Calculated properties

CuGaC4N4 [P-43m] by DFT-r2SCAN → formation energy 0.27 eV/atom
tetragonal NiRh<sub>2</sub>Sb [I4/mmm] by DFT (LDA) (remark: doubtful: it includes the strain energy of another functional's geometry) → formation energy -0.22 eV/atom
orthorhombic As<sub>2</sub>CdGeIn<sub>2</sub>Sb<sub>2</sub> [Fmm2] by DFT (LDA) → formation energy -0.05 eV/atom
trigonal CsIrS2 [P-3m1] by DFT-r2SCAN → formation energy -0.81 eV/atom
cubic Cl<sub>6</sub>CsGeK [F-43m] by DFT-HSE06 → formation energy -1.48 eV/atom
trigonal PbSSeZn [P3m1] by DFT-PBEsol → formation energy -0.57 eV/atom
monoclinic CrIr<sub>10</sub>Ta [C2/m] by r²SCAN+rVV10 → formation energy -0.28 eV/atom
monoclinic Mg<sub>5</sub>SSe<sub>2</sub>Te<sub>2</sub> [Cm] by DFT-r2SCAN → formation energy -1.32 eV/atom
ScRh3B2 [P6/mmm] by SOGGA → formation energy -0.70 eV/atom
trigonal C<sub>5</sub>HfMo<sub>2</sub>Si<sub>2</sub> [P3m1] by r²SCAN+SOC → formation energy 0.06 eV/atom
La2InSbTe6 [Cm] by MACE-MPA-0+D3(BJ) (machine-learned potential) → formation energy -0.78 eV/atom
rhombohedral Cu<sub>2</sub>LaNi [R-3m] by DFT-HSE06 (remark: doubtful: it includes the strain energy of another functional's geometry) → formation energy -0.10 eV/atom
orthorhombic Ge<sub>6</sub>Nb<sub>2</sub>Ta [C222] by DFT (LDA) (remark: doubtful: it includes the strain energy of another functional's geometry) → formation energy -0.40 eV/atom
tetragonal Au<sub>2</sub>BaZn<sub>2</sub> [I4/mmm] by DFT-HSE06 → formation energy -0.49 eV/atom
tetragonal GaO<sub>2</sub>SY [P4mm] by DFT-HSE06 → formation energy -2.46 eV/atom
tetragonal AgMg<sub>3</sub>Ru<sub>2</sub> [P4/mmm] by DFT-r2SCAN → formation energy 0.04 eV/atom
cubic NbO<sub>2</sub>Sc<sub>6</sub>Ta [Fm-3m] by DFT-HSE06 → formation energy -1.06 eV/atom
monoclinic As<sub>2</sub>Ga<sub>2</sub>In<sub>2</sub>NP [Pm] by DFT-r2SCAN → formation energy -0.29 eV/atom
BaCa8As5P [P1] by DFT-PBEsol → formation energy -1.14 eV/atom
tetragonal Ag<sub>8</sub>HfSc [P4/m] by MACE-MPA-0 (machine-learned potential) → formation energy -0.09 eV/atom
trigonal MgO<sub>6</sub>TeTi [P312] by DFT-PBEsol → formation energy -2.12 eV/atom
monoclinic La<sub>4</sub>S<sub>2</sub>Se<sub>3</sub>Te [Pm] by HSE06+D3(BJ) → formation energy -2.11 eV/atom
cubic Sn<sub>2</sub>Zn [Fm-3m] by RPA@r²SCAN → formation energy 0.13 eV/atom
tetragonal AlBa<sub>4</sub>Zn [P4/mmm] by DFT (LDA) → formation energy -0.13 eV/atom
Mg2IrCuN2 [Pmmm] by WC (remark: doubtful: it includes the strain energy of another functional's geometry) → formation energy -0.19 eV/atom
orthorhombic Mo<sub>7</sub>Nb [Cmmm] by PET-OMAD-S (machine-learned potential) → formation energy -0.04 eV/atom
Hg3Mg3S5Te [P3m1] by DFT-HSE06 → formation energy -0.87 eV/atom
tetragonal MoNi<sub>3</sub>Zn<sub>2</sub> [P4/mmm] by DFT-r2SCAN → formation energy -0.16 eV/atom
monoclinic Cd<sub>2</sub>Hg<sub>2</sub>SSe<sub>2</sub>Te [Pm] by DFT-PBEsol → formation energy -0.35 eV/atom
cubic AlCdIrTi [F-43m] by PET-MAD-S 1.6 (machine-learned potential) → formation energy -0.39 eV/atom
rhombohedral HgPb<sub>4</sub>STe<sub>4</sub> [R3m] by DFT (LDA) → formation energy -0.14 eV/atom
Mg2NbN3 [C2/c] by LDA+SOC (remark: doubtful: it includes the strain energy of another functional's geometry) → formation energy -1.29 eV/atom